Simulation summary

r²SCAN+rVV10 predicts that a freestanding (100)-oriented HfO2 thin film 6 cation layers thick, cut from the ferroelectric orthorhombic Pca2_1 phase (polar along c, each face carrying 1 NH in place of 1 O per 25 Å²) (remark: not checked against measurements; the bare film is only metastable) has an energy change from the bare film (per O replaced by NH, taking up NH3 and giving off H2O, negative if favorable) of 1.013 eV.

HSE06 on r²SCAN+rVV10 geometries predicts that a freestanding (001)-oriented Hf0.5Zr0.5O2 thin film 8 cation layers thick, cut from the ferroelectric orthorhombic Pca2_1 phase (each surface takes up 2 H2O per 26 Å² cell, polar direction c, Hf and Zr ordered in alternate layers, face polarities refer to the film as cut) (remark: the same calculation in r2SCAN+rVV10 missed its lab check; the film left that phase as it relaxed, and what it became depends on the search; rough, as the bare film leaves this phase) has an energy change from the bare film (per H2O taken up, negative if favorable) of -1.210 eV.